ordered In0.625Al0.375N in P3m1, constrained to the Ga5Al3N8 lattice by r²SCAN → CBM effective mass 0.22 m₀
Co1 Ge4 Ni1 Pt2 in Pm by PBEsol → heat of formation -0.44 eV/atom
Ge1 Si1 Ta1 in F222 by LDA → calculated band-gap energy 0.00 eV [observed: Ge1 Si1 Ta1 (phase not stated): band gap = 0 eV (metallic, no gap)]
Cd1 F6 Li2 Zn1 in R3 by HSE06@PBE → calculated smallest direct gap 6.288 eV
Pb1 Sn1 in I-4m2, under 1 GPa by LDA → electronic DOS in a window of about ±0.2 eV centered on the Fermi energy 0.569 states/eV per atom, Fermi-surface average of v_F 11.72 10⁵ m/s
Co2P in Fm-3m by PBE → electronic DOS in a window of about ±0.2 eV centered on the Fermi energy 0.543 states/eV per atom, Fermi-surface average of v_F 4.738 10⁵ m/s, arithmetic mean of the Voigt and Reuss shear moduli 112.3 GPa, modulus of elasticity (Hill average) 288.4 GPa, elastic stiffness coefficient c11 427.2 GPa, elastic stiffness coefficient c12 119.2 GPa
Co1 Ni2 in P-3m1, +4.5% shear deformation between [1-100] and [0001] by r2SCAN+rVV10 → electronic DOS in a window of about ±0.2 eV centered on the Fermi energy 1.008 states/eV per atom, Fermi-surface average of v_F 3.582 10⁵ m/s, spin polarization near the Fermi level -72.73 %, maximum local spin moment 1.919 Bohr magnetons
Li8 O6 V1 in R-3, constrained to the Li8HfO6 lattice by PBE → average nearest-neighbour interatomic distance 1.961 Å, mean distance between the vanadium site and the 6 closest atoms 2.027 Å
Ir1 Ru1 Si4 in P4/mmm, constrained to the RuCoSi4 lattice by r²SCAN → electronic DOS in a window of about ±0.2 eV centered on the Fermi energy 0.440 states/eV per atom
ordered Al0.5Ga0.5N in P3m1, (11-20) in-plane biaxial strain of -2% by GW (G0W0@PBE) → calculated band-gap energy 4.48 eV
Bi1 Sb1 Te3, two-dimensional structure by PBEsol → calculated smallest direct gap 1.005 eV
σ-dinickel diphosphate in P21/c, (001) in-plane biaxial strain of +2% by HSEsol (remark: not the ground state) → net spin moment 0.36 μB/atom